When Ni12AlAgCu2 [P-1] is calculated with N12 (remark: doubtful: it includes the strain energy of another functional's geometry), the formation energy referenced to the C2/m phases of Ni$_6$AgCu and Ni$_6$AlCu is 1.512 meV/atom. When Ni replacing Pt in Sc$_4$RhPt$_2$Pd [R$\bar{3}$m] (1-in-8 replacement) is calculated with HSE06, the energy of substitution is 1.88 eV. We ran LDA on Ba2Mg4GaSn3 [P-4m2] and found that its near-Fermi-level density of states (DOS, window half-width ≈ 0.4 eV) is 0.364 states/eV per atom. We ran PBEsol on Ge substituting for Sb in TiCu2Sb [P4/mmm] (1 in 8) and found that its energy of substitution is -0.38 eV. When a neutral missing C atom (next to 3 Ta and 3 W) in Hf$_2$Ta$_2$WC$_5$ [R$\bar{3}$m] (pure-element reservoirs, 40-atom supercell) is calculated with HSE06 (remark: doubtful: it includes the strain energy of another functional's geometry), the defect formation enthalpy ΔH$_f$ is -0.60 eV. When a neutral missing W atom in Ta$_5$W [Cmmm] (periodic cell with 24 atoms) is calculated with PBEsol, the near-Fermi-level density of states (DOS, window half-width ≈ 0.4 eV) is 1.145 states/eV per atom. We ran r²SCAN+D3(BJ)-ATM on the (110) surface plane of TiTaNb$_2$N$_4$ [P4mm] (8.6-Å-thick slab) and found that its near-Fermi-level density of states (DOS, window half-width ≈ 0.2 eV) is 0.406 states/eV per atom. We ran LDA on In replacing Al in Ga$_5$AlSb$_6$ [Pmm2] (1-in-4 replacement) (remark: doubtful: it includes the strain energy of another functional's geometry) and found that its energy of substitution is 0.26 eV.